First-principles data

[optB88-vdW//rev-vdW-DF2] adsorbed CH₂OH on Ru(0001) (cyclopentadienyl precoverage 1.9 nm⁻²), supercell area of 1.59 nm² (remark: the same calculation in rev-vdW-DF2 missed its lab check on clean surfaces; the clean surface's cell may differ in width): adsorption energy relative to that on the clean surface (positive = destabilized) = 0.15 eV
[r²SCAN+rVV10//rev-vdW-DF2] MoO₂(acac)2 adsorbed on Mo(110) precovered with 9.1 O per nm², 1.75 nm² cell, acac: acetylacetonate (remark: the same calculation in rev-vdW-DF2 missed its lab check on clean surfaces; an adsorbed state may be short-lived): adsorption energy relative to that on the clean surface (positive = destabilized) = 0.94 eV